DFT results

Crystal & System & Functional & Remark & Result \\
\hline
am-InGaZnO$_4$ & In atom (bonded to 5 O; to 6 O without the defect; 2.37 Å from the defect) at an O vacancy (charge +2; the missing O was bonded to 2 In and 2 Zn; nearest metals Zn at 2.2 Å, In at 2.3 Å, In at 2.4 Å, Zn at 2.5 Å and Zn at 3.4 Å) & LAK on r2SCAN geometries & such values missed their lab check, which had only other elements; a learned potential made the glass & ¹¹⁵In C_Q -158 MHz \\
a-SiO$_2$ (4.1 OH/nm²) & reaction O-H* + RuCpEt(CO)2 → O-Ru(C5H5)(CO)2* + C2H6 (RuCpEt(CO)2 = dicarbonyl(cyclopentadienyl)(ethyl)ruthenium) at a full inhibitor layer of (dimethylamino)trimethylsilane (bound by SiMe3(NMe2) + H* → SiC3H9* + C2H7N; 2.8 per nm²), less one molecule per cell,, A = 1.45 nm², P = 10 Pa & transition-state theory on rev-vdW-DF2//r2SCAN+rVV10 & not checked against measurements; a spectator ligand has slipped on or left its metal; one patch of a glass that a learned potential made; the slab has a lower form; with estimated vibrations & log10 of the surface reaction rate constant relative to the adsorbed state, k in s⁻¹, T = 250 °C -12.8 \\